{"compound": "BaCu2O2", "space_group": "I41/amd", "system": "Pb substituting for Cu, 1 in 12", "method": "PBEsol", "energy of substitution [eV]": 1.02}
{"compound": "Cu2Ni5Ti (100) surface", "space_group": "I4/mmm", "system": "film 9.0 angstroms in thickness", "method": "PBEsol", "workfunction [eV]": 4.73}
{"compound": "ZnNaK2F6", "space_group": "Fm-3m", "method": "PET-MAD-S 1.6 (machine-learned potential)", "compression modulus [GPa]": 49}
{"compound": "PtNi3Rh4Ge4", "space_group": "P-43m", "method": "optB86b-vdW", "average DOS within approximately ±0.4 eV of the Fermi level [states/eV per atom]": 0.479, "energy relative to the composition-weighted average of RhPtGe and RhNiGe in their F-43m forms [meV atom⁻¹]": 9.888}
{"compound": "Ga4Ag5 (110) surface", "space_group": "I4/mmm", "system": "film 14.0 angstroms in thickness", "method": "HSE06", "remark": "doubtful: it includes the strain energy of another functional's geometry", "surface energy γ [J m-2]": 0.47}
{"compound": "VTiZr2C4", "space_group": "R3m", "method": "PBEsol", "compression modulus [GPa]": 258}
{"compound": "InBi", "space_group": "P4/nmm", "system": "Te substituting for In, 1 in 16", "method": "r2SCAN+rVV10", "average DOS within approximately ±0.4 eV of the Fermi level [states/eV per atom]": 0.308}
{"compound": "W2Tl2BaO8", "space_group": "R-3m", "method": "r2SCAN", "remark": "doubtful", "CBM effective mass [m₀]": 1.71}
{"compound": "SnGe4Se4Te (11-20) surface", "space_group": "R3m", "system": "film 8.0 angstroms in thickness", "method": "HSE06", "valence band maximum below the vacuum level [eV]": 5.20}
{"compound": "CdZnGe2P2As2", "space_group": "C2", "method": "r2SCANh", "computed VBM–CBM gap [eV]": 1.35}
{"compound": "In5AlAs3Sb3", "space_group": "Amm2", "method": "PBEsol", "cell volume per atom [Å³/atom]": 24.4}
{"compound": "Cu2Li2TeO6", "space_group": "C2/m", "system": "neutral antisite Cu on the Li sublattice (Cu_Li), 33-atom supercell", "method": "HSE06", "computed energy separation between the highest filled and lowest empty states [eV]": 1.255, "total magnetic moment per cell [μB]": 0.000, "maximum local spin moment [μB]": 0.737}